r2SCAN predicts that Mo3PdSe8 in R-3, no. 148 has an electronic density of states near the Fermi level (within about 0.4 eV) of 0.299 states/eV per atom, a DOS spin polarization near E_F of -45.98 % and a maximum local spin moment of 1.631 Bohr magnetons.